Crystal; Space group; System; Theory; Remark; Result
Ba1 Br1 Lu1 O6; P312; P = 6 GPa; r²SCAN; -; relative change in volume ΔV/V0 -6.548 %
Al1 Br5 Cl1 Rb1; P1; -; r2SCAN+D3(BJ)-ATM; doubtful; hole eff. mass (directional harmonic avg.) 6.029 m0
SrGeBr; R-3m; -; PET-MAD-S 1.6 (machine-learned potential); -; bulk modulus K 19 GPa
MgZn7S6O2; P3m1; -; SevenNet-l3i5 (machine-learned potential); -; "C44 24.96 GPa; maximum phonon frequency at Γ (simulation cell) 491.9 1/cm; enthalpy of mixing ΔH_mix from the P3m1 end members MgZn7O8 and MgZn7S8 57.28 meV per atom; Poisson's ratio νH in the Hill approximation 0.335; longitudinal sound velocity vl (polycrystalline) 5.319 km s⁻¹; transverse sound velocity vt of the polycrystalline aggregate 2.647 km s⁻¹"
Mo3 Nb1 Se7 Te1; P3m1; P = 4.5 GPa; SCAN+rVV10; -; N(E) within ~0.4 eV of EF 0.246 states/eV per atom
Ca5 Mg1 S1 Se5; Cm; -; HLE17; -; hole eff. mass (directional harmonic avg.) 0.540 m0
Mg4 Pb1 Se5; Imm2; at the lattice parameters of PbCd4Se5; r²SCAN; -; "mean NN distance 2.667 Å; mean Mg-site bond distance (CN = 4) 2.651 Å"
Mo6 Nb1 V1; Amm2; -; SOGGA; -; N(E) within ~0.2 eV of EF 0.518 states/eV per atom